DFT results

Formula  Symmetry  Functional  Remark  ΔE<sub>mix</sub> vs. R32 BaGa<sub>2</sub>B<sub>2</sub>O<sub>7</sub> and R32 BaAl<sub>2</sub>B<sub>2</sub>O<sub>7</sub> [meV atom⁻¹]
BaAlGaB2O7  R3  SevenNet-0+D3(BJ) (machine-learned potential)  doubtful: the cell and its end members may not have kept one structure  -2.612